Q: What does DFT (r2SCAN) give for interstitial B at the coincidence interface of NiAl(110) with Ru(0001) (one solute atom per 0.93 nm², matched at 8:15 surface cells, rotated by 30°, Ru strained by -0.2% and -2.2%) (remark: not checked against measurements; an idealized interface, with no sites tried inside the Ru; the conductor would break within itself first)?
A: The E_seg^FS, interstitial solute from bulk NiAl to the NiAl fracture surface (negative = bound) is -2.35 eV.